With PET-OMat-S (machine-learned potential), we obtain for Y₂Sc₄InGaN₈ (Fmm2) a bulk modulus B of 158 GPa.